VPtTe4 in C2/m (-2.25% uniaxial deformation along [001]) was studied in PBE+D3(BJ), where its mean atomic volume equals 24.4 A^3/atom.